{"formula": "orthorhombic TiO2", "sg": "Pnma", "xc": "PBE", "maximum first-shell bond length around titanium [Å]": 1.993}